Computed values

crystal  space group  case  theory  remark  surface energy [J/m^2]
SrScCuTe3  P21/m  (010) surface, 8.4 Å film  PET-OMAD-S (machine-learned potential)  -  0.53
rhombohedral TaVMoC2(11-20) slab  No. 160  7.6 Å slab  MACE-MPA-0 (machine-learned potential)  -  2.85
tetragonal AuCu3Al2(001) slab  No. 141  5.7 Å slab  EAM (force field)  -  1.22
ReCr2O6  P42/mnm  (100) surface, 6.7 Å film  r2SCAN+rVV10  doubtful: it includes the strain energy of another functional's geometry  1.96
tetragonal PtGaSi(100) slab  No. 129  10.2 Å slab  HSE06  doubtful: it includes the strain energy of another functional's geometry  1.23
Sr2ZnPAs  P21/m  (100) surface, 14.1 Å film  HISS  doubtful: it includes the strain energy of another functional's geometry  0.40
tetragonal K2HgSnSe4(001) slab  No. 121  10.4 Å slab  MS1  doubtful: it includes the strain energy of another functional's geometry  0.56
cubic MgHfNiCu(110) slab  No. 216  6.6 Å slab  r2SCAN  -  1.65
La3Pd2NiSn3  P-62m  (10-10) surface, 13.1 Å film  r2SCAN  -  1.10
tetragonal Ag2In2Sn(100) slab  No. 127  4.1 Å slab  r2SCAN  doubtful: it includes the strain energy of another functional's geometry  0.61
SrRuZnP  P4/nmm  (101) surface, 11.1 Å film  HSE06  doubtful: it includes the strain energy of another functional's geometry  0.86
tetragonal Ta3Mo(100) slab  No. 139  11.5 Å slab  r2SCAN+SOC  -  2.68
monoclinic Mn2Sn3O8(100) slab  No. 12  10.0 Å slab  PBEsol  -  0.39
MgSbSe2I  C2/m  (100) surface, 19.8 Å film  PBEsol  -  0.26
MgYAuCu  F-43m  (110) surface, 4.7 Å film  HSE06  doubtful: it includes the strain energy of another functional's geometry  1.02
tetragonal Hf5Ru4Ni(110) slab  No. 123  9.0 Å slab  r2SCAN  -  2.27
trigonal ZnIr2Sn2(10-11) slab  No. 164  12.4 Å slab  SOGGA  doubtful: it includes the strain energy of another functional's geometry  1.34
PdAg2  I4/mmm  (001) surface, 17.8 Å film  LDA  -  1.35
orthorhombic BaLaNO(100) slab  No. 29  11.1 Å slab  r2SCAN+D3(BJ)  -  0.77
NbRuP  Pnma  (001) surface, 3.6 Å film  PET-OMat-S (machine-learned potential)  -  2.26
monoclinic Au3CuIn(001) slab  No. 14  4.2 Å slab  r2SCAN  -  0.85
orthorhombic Ca3RhCu(001) slab  No. 59  12.9 Å slab  r2SCAN  -  0.64
hexagonal YCuSi(11-20) slab  No. 194  4.1 Å slab  HSE06  doubtful: it includes the strain energy of another functional's geometry  1.46
tetragonal CoPt4Ni4(100) slab  No. 139  11.9 Å slab  r2SCAN  -  2.19